First-principles data

A neutral Pt-site vacancy (V<sub>Pt</sub>) (next to 3 La and 6 Sn) in LaPtSn (P31m, trigonal) (periodic cell with 27 atoms) was studied in r²SCAN, where its density of states N(E) averaged over approximately E<sub>F</sub> ± 0.4 eV equals 0.415 states/eV per atom.
Within HSE06, tr6-calcium disilicide is found to have a density of states N(E) averaged over approximately E<sub>F</sub> ± 0.4 eV of 0.127 states/eV per atom.
ordered Fe<sub>2</sub>Ga<sub>0.5</sub>Al<sub>2.5</sub> (P4/mmm, tetragonal) was studied in r²SCAN, where its density of states N(E) averaged over approximately E<sub>F</sub> ± 0.4 eV equals 0.511 states/eV per atom, its near-E<sub>F</sub> spin polarization equals -39.68 % and its largest local magnetic moment (spin contribution) equals 2.025 μB.
Mn<sub>2</sub>CuCoSe<sub>4</sub> (P-42m, tetragonal) was studied in rSCAN, where its density of states N(E) averaged over approximately E<sub>F</sub> ± 0.4 eV equals 0.477 states/eV per atom, its near-E<sub>F</sub> spin polarization equals 68.90 % and its largest local magnetic moment (spin contribution) equals 4.093 μB.
Within HSE06, a Si atom occupying a Ga lattice site (Si<sub>Ga</sub>) in Zr<sub>3</sub>Ru<sub>4</sub>Ga (R-3m, rhombohedral) (1 of 4 replaced) is found to have a density of states N(E) averaged over approximately E<sub>F</sub> ± 0.4 eV of 0.286 states/eV per atom.
A neutral Rh-site vacancy (V<sub>Rh</sub>) in SrRhSn (P4/nmm, tetragonal) (periodic cell with 24 atoms) was studied in HSE06, where its density of states N(E) averaged over approximately E<sub>F</sub> ± 0.4 eV equals 0.527 states/eV per atom.
Neutral interstitial H (H<sub>i</sub>) in Ni<sub>8</sub>Si (I4/mmm, tetragonal) (periodic cell with 27 atoms) was studied in PBEsol, where its density of states N(E) averaged over approximately E<sub>F</sub> ± 0.4 eV equals 1.295 states/eV per atom, its near-E<sub>F</sub> spin polarization equals -24.29 %, its total spin magnetic moment of the cell equals 5.764 μB and its largest local magnetic moment (spin contribution) equals 0.299 μB.
TaFe<sub>4</sub>In (F-43m, cubic) was studied in r2SCAN+SOC, where its density of states N(E) averaged over approximately E<sub>F</sub> ± 0.4 eV equals 0.644 states/eV per atom, its largest local magnetic moment (spin contribution) equals 2.405 μB and its magnitude of the largest atomic orbital magnetic moment equals 0.060 μB.
An Os atom occupying a Fe lattice site (Os<sub>Fe</sub>) in Mn<sub>3</sub>Fe<sub>2</sub>Ge<sub>3</sub> (P6<sub>3</sub>/mcm, hexagonal) (1 of 8 replaced) was studied in MS-B86bl, where its density of states N(E) averaged over approximately E<sub>F</sub> ± 0.4 eV equals 0.505 states/eV per atom, its near-E<sub>F</sub> spin polarization equals -33.54 %, its total spin magnetic moment of the cell equals 53.31 μB and its largest local magnetic moment (spin contribution) equals 3.438 μB.
Ta<sub>2</sub>NbSi<sub>2</sub> (P4/mbm, tetragonal) was studied in PBEsol+SOC, where its density of states N(E) averaged over approximately E<sub>F</sub> ± 0.4 eV equals 0.565 states/eV per atom.
Within MS1, a Sc atom occupying a Pt lattice site (Sc<sub>Pt</sub>) in platinum ditelluride (PtTe<sub>2</sub>) (P-3m1, trigonal) (1 of 9 replaced) is found to have a density of states N(E) averaged over approximately E<sub>F</sub> ± 0.4 eV of 0.361 states/eV per atom.
Within r²SCAN, a Be atom occupying a Si lattice site (Be<sub>Si</sub>) in linzhiite (iron disilicide) (1 of 16 replaced) is found to have a density of states N(E) averaged over approximately E<sub>F</sub> ± 0.4 eV of 0.228 states/eV per atom.
A Pd atom occupying a Ni lattice site (Pd<sub>Ni</sub>) in LaNiN (P4<sub>2</sub>/mmc, tetragonal) (dopant: Pd, 12.5%) was studied in r2SCAN+rVV10, where its density of states N(E) averaged over approximately E<sub>F</sub> ± 0.4 eV equals 0.454 states/eV per atom.
Ta<sub>6</sub>Nb<sub>2</sub>CN<sub>3</sub> (P2/m, monoclinic) was studied in r2SCAN+D3(BJ)-ATM, where its density of states N(E) averaged over approximately E<sub>F</sub> ± 0.4 eV equals 0.398 states/eV per atom.
Within PBEsol, a Ga atom occupying a Si lattice site (Ga<sub>Si</sub>) in Sc<sub>3</sub>CuZn<sub>3</sub>Si<sub>2</sub> (P31m, trigonal) (1 of 6 replaced) is found to have a density of states N(E) averaged over approximately E<sub>F</sub> ± 0.4 eV of 0.332 states/eV per atom.
Al substituting for B in Ni2B (I4/mcm) (25% Al) was studied in PBEsol (remark: doubtful: the k-mesh, or the interpolation on it, may be too coarse), where its density of states N(E) averaged over approximately E<sub>F</sub> ± 0.4 eV equals 0.668 states/eV per atom.